DFT results

| crystal | space group | method | result |
|---|---|---|---|
| Mo9Ge | #166 | r²SCAN | volumetric mass density 10.05 g/cm³; cohesive energy 5.45 eV per atom; DOS at the Fermi level 0.529 per eV per atom |
| Na2Ca3S4 | #166 | r²SCAN | volumetric mass density 2.38 g/cm³; formation energy with respect to competing phases 45 meV per atom; cohesive energy 4.27 eV per atom |
| BaSrAuSn | F-43m | r²SCAN | volumetric mass density 6.78 g/cm³; formation energy with respect to competing phases 140 meV per atom; cohesive energy 3.32 eV per atom; DOS at the Fermi level 0.91 per eV per atom |
| PdS6Br2 | #14 | vdW-DF-cx | volumetric mass density 2.92 g/cm³ |
| MgPt2TiO4 | C2/m | r²SCAN | volumetric mass density 9.52 g/cm³; formation energy with respect to competing phases 99 meV per atom; cohesive energy 5.69 eV per atom; DOS at the Fermi level 0.12 per eV per atom |
| SrYS2 | #166 | r²SCAN | volumetric mass density 4.20 g/cm³; formation energy with respect to competing phases 29 meV per atom; cohesive energy 5.29 eV per atom; DOS at the Fermi level 0.35 per eV per atom |
| Nb5P4 | #87 | r²SCAN | volumetric mass density 6.07 g/cm³; formation energy with respect to competing phases 179 meV per atom; cohesive energy 5.95 eV per atom; DOS at the Fermi level 0.37 per eV per atom |
| CoAuSn2 | P-3m1 | r2SCAN+rVV10 | volumetric mass density 10.77 g/cm³; formation energy with respect to competing phases 23 meV per atom; cohesive energy 3.99 eV per atom; DOS at the Fermi level 0.50 per eV per atom |